r2SCAN+rVV10 predicts that a sheet of SrPb2O2Cl2 (C2/m) (3 layers) has a conduction band minimum below the vacuum level of 3.2 eV.
SevenNet-l3i5 (machine-learned potential) predicts that neutral Cu_Ti in Al3Cu3Ti2 (Pmmm) (32-atom cell, from the pure elements) has a formation enthalpy of 0.9 eV.
PBEsol gives the Cu2NiZn3(110) surface (P4/mmm) (7.5 Å film) a vacuum work function of 4.5 eV.
r2SCAN gives Hf_Ti in GaIr4TiZn2 (P4/mmm) (1 in 4) a length of lattice vector a of 4.283 angstrom, a c of 6.100 angstrom, a mean distance between the dopant and its 8 nearest neighbours of 2.693 angstrom and a change in average atomic volume of 1.222 %.
vdW-DF-C09 predicts that Mg substituting for Ti in LiNbO3-type ZnTiO3 (R3c) (25% Mg) has a cell spin magnetic moment of 1.999 μ_B and a largest atomic spin magnetic moment of 0.371 μ_B.
rev-vdW-DF2 gives the (010) surface of HfNiP (Pnma) (3.7 Å film) a vacuum work function of 4.5 eV.
LDA predicts that neutral V_Cd (site 1 of 2) in Cd2MgSe5Zn2 (R3m) (40-atom cell) has a calculated largest spacing between adjacent energy levels near the Fermi level of 0.773 eV and a calculated occupied-unoccupied gap of 0.000 eV.
PBEsol gives the CoMn3(110) surface (P4/mmm) (3.9 Å film) (remark: doubtful) a vacuum work function of 4.8 eV.